- h-BN (P63/mmc), C on N's site next to Mg on B's site, at the measured lattice, charge 0, C1 symmetry: DFT-r2SCAN average distance between the defect C atom and 2 neighboring B atoms 1.468 Å, total spin magnetic moment 0 μ_B